When a (110)-oriented thortveitite-type Cd2V2O7 surface (11.1 Å thick layer) is calculated with TPSS, the calculated band gap is 2.7 eV. We ran PBE on Sb substituting for Se (site 2 of 2) in Sr2SeS (P4/nmm) (25% Sb) and found that its lattice constant a is 4.420 Å, its lattice constant c is 25.00 Å, its mean distance from the doped site to its 6 nearest neighbours is 3.212 Å and its change in volume per atom is 3.175 %. We ran r²SCAN on a neutral In vacancy (site 3 of 4) in In4GaAlN6 (P3m1) (36-atom cell) and found that its calculated widest gap near the Fermi level is 0.244 eV and its calculated gap between filled and empty levels is 0.244 eV. When wurtzite ZnSe (P63mc) (under +2% of biaxial strain in the (0001) plane) is calculated with PBE, the lattice constant a is 4.131 Å and the lattice constant c is 6.565 Å. As measured, unstrained ZnSe (hexagonal, P63mc) has a = 4, c = 6.54 Å. We ran PBE+D3(BJ) on a (010)-oriented monoclinic Al6As5P surface (Cm) (6.0 Å thick layer) and found that its ionization energy is 5.3 eV. When Al substituting for Si in alpha-ZrSi (Pnma) (under -1.6% of biaxial strain in the (001) plane, 6.25% Al) is calculated with PBEsol, the density of states within about 0.4 eV of the Fermi level is 0.311 states/eV per atom. When a (010)-oriented orthorhombic ordered Sn0.5Ge0.5N surface (Ima2) (11.7 Å thick layer) is calculated with PBE, the mean distance to the nearest neighbour is 1.947 Å, the distance between the film's outermost nuclei is 9.848 Å and the shortest distance between two atoms is 1.763 Å. When neutral antisite Hf on the Zr sublattice in monoclinic ordered Hf0.75Zr0.25N (Cm) (supercell size: 40 atoms, reference: pure elements) is calculated with r²SCAN (remark: doubtful: it includes the strain energy of another functional's geometry), the formation energy is 0.1 eV. When a 2D slab of I-Cu2WS4 (I-42m) (1L) is calculated with PET-OMAD-S+D3(BJ) (machine-learned potential), the cleavage energy is 0.6 J/m². When cubic ordered Al0.75In0.25P (P-43m) is calculated with PBE, the energy of mixing from AlP and InP in the F-43m structure is 12.75 meV/atom. When a (0001)-oriented surface of rhombohedral BaPb3 intermetallic (R-3m) (22.9 Å thick layer) is calculated with r²SCAN, the work function is 3.1 eV. We ran WC on a Li-on-Ni substitution (site 1 of 3) in monoclinic FeNi5O6 (iron nickel oxide) (C2/m) (1/10 substitution) (remark: not the ground state) and found that its density of states within about 0.4 eV of the Fermi level is 0.675 states/eV per atom, its spin polarisation near the Fermi level is -42.50 %, its net spin moment of the cell is 25.89 μB and its largest spin moment on one atom is 3.852 μB. When a (001)-oriented fcc Cu surface (10.9 Å thick layer) is calculated with rVV10, the work function is 4.8 eV. When it is measured, the work function is 4.59 eV (fcc, single crystal, (001) face). When a (0001)-oriented β-MoSi2 surface (13.1 Å thick layer) is calculated with PBEsol, the work function is 4.3 eV. Experiment gives MoSi2 (I4/mmm) a work function of 4.73 eV. When orthorhombic ZrSiO4 (Pmc21) is calculated with rev-vdW-DF2 (remark: doubtful), the hole mass (harmonic mean over directions) is 3.542 m_e. We ran PBEsol on GaAl4Sb5 (Imm2) and found that its volume is 29 Å³ per atom.